F-43m phase of InAs with Hg-for-In substitution at 6.25% of the In positions (doping level 1.1×10²¹ cm⁻³), non-SOC calculation, ordered array of charge-neutral dopants, undoped r2SCAN+rVV10 cell parameters by HSE06 on r2SCAN geometries (remark: not checked against measurements) → v_doped/v_undoped (band velocity at the Fermi surface, supercell folding corrected) 1.02, spectral weight of the band crossing EF after unfolding 81 %, Hg-derived fraction of the band at the Fermi level EF 6.1 %, projected weight of the undoped band on the atom to be replaced, at the Fermi surface 1.7 %
cubic SrTiO₃ (Pm-3m) containing 6.2×10²⁰ cm⁻³ substitutional Nb on Ti sites (3.7% site fraction), without spin-orbit coupling, periodic arrangement of neutral dopant atoms, undoped bulk r2SCAN cell dimensions by TASK on r2SCAN geometries (remark: not checked against measurements; forms that distort the whole host were lower) → v_doped/v_undoped (band velocity at the Fermi surface, supercell folding corrected) 1.03, spectral weight of the band crossing EF after unfolding 94 %, Nb-derived fraction of the band at the Fermi level EF 4.1 %, projected weight of the undoped band on the atom to be replaced, at the Fermi surface 3.6 %